Crystal  System  Theory  Remark  Result
GaN(0001) with 0.75 ML F (relative to top-layer Ga)  ligand transfer F* + Hhfac → hfac* + HF, which hands hfac to a top Ga atom (originally bonded to 3 N and 3 F), A = 1.40 nm² per surface cell  HSE06-D3(BJ)//r2SCAN+rVV10  r2SCAN+rVV10 missed its lab check on barriers; a higher saddle may lie on the way; the polar slab has an unscreened field  ETS relative to the separated reactants -1.48 eV
a-Hf2Si2O5N2  reaction Hf-O + HCl → Hf-Cl + H-O of one molecule with one Hf-O bond, at one 2.02 Å bond picked for a low transition state, with the attacked Hf bonded to 3 O and 2 N, and the leaving O to 1 Si and 1 Hf at an angle of 104° to the bond  r2SCAN+rVV10  barely checked against measurements; a learned potential made the glass; probably about 0.2 eV too low, to judge by coupled cluster on molecules; the search is unsure in glasses with a metal; the attacked bond doesn't fully break  saddle-point energy (isolated molecule + pristine glass taken as zero) 0.21 eV; ETS − E(lowest state of the molecule beside the bond) 0.08 eV
Bi-substituted diamond (Fd-3m, Bi/(Bi+C) = 0.781%, Bi content 1.4×10²¹ cm⁻³)  host at its undoped r2SCAN lattice constants, with an ordered array of neutral impurities  DFT (r2SCAN)  not checked against measurements  calculated strain-induced band-gap shift (dopant lattice strain only) -0.067 eV
a single Co adatom on bare wurtzite ZnO(10-10)  -  HSE06//r2SCAN+rVV10  the same calculation in r2SCAN+rVV10 missed its lab check on barriers; functionals disagree on its spin  Ea for hopping along the fast-diffusion direction 0.496 eV; hopping diffusion barrier along the second easiest direction 1.335 eV
an O vacancy with added F near the interface of amorphous Al2O3 on amorphous SiO2  1.2 Å into the amorphous Al2O3 from interface 2  DFT (r2SCAN)  one site in one model; a lower structure may be missing; not checked against measurements  binding energy with respect to atomic F (positive = exothermic binding) at EF = EV of amorphous Al2O3 3.56 eV; Eb(F) at EF = midgap of a-Al2O3 (vs. free F atom, Eb > 0 means bound) 5.74 eV
rock-salt CaO with 8 Zn for Ca in 16 formula units  one quasi-random cell, stress-free  DFT-PBEsol  not checked against measurements  energy with respect to 0.5 rock-salt CaO + 0.5 wurtzite ZnO 191.7 meV per formula unit
amorphous In-Ga-Zn oxide (In:Ga:Zn = 3:2:1)  Ga atom (neighbours O at 1.85, 1.91, 2.04 and 2.09 Å; H at 1.62 Å; nearest metal In at 3.07 Å; 1.62 Å from the defect) at an O vacancy holding one H (charge -1; as H on metal; the missing O was bonded to 2 In and 1 Ga; nearest metals Ga at 1.9 Å, In at 2.3 Å, In at 2.3 Å, In at 3.3 Å and In at 3.5 Å)  DFT (r2SCAN)  such values missed their lab check; a learned potential made the glass; it may ionize in a larger cell; metals trap two of the electrons, and in HSE06 such forms are almost never as stable as charge +1  ⁷¹Ga QCC (C_Q) -27.7 MHz; EFG tensor asymmetry 0.25
clean Ni(111)  ordered monolayer of the phosphonic acid C11H25O4P (R-PO(OH)2 → RPO3H* + ½ H2, R = 11-hydroxyundecyl)  rev-vdW-DF2  not checked against measurements; a small difference, which magnifies errors  reaction energy per additional molecule as coverage goes from 3.21 to 3.85 nm⁻² (negative if favourable) -1.9 eV; reaction energy per additional molecule as coverage goes from 3.85 to 4.81 nm⁻² (negative if favourable) -2.9 eV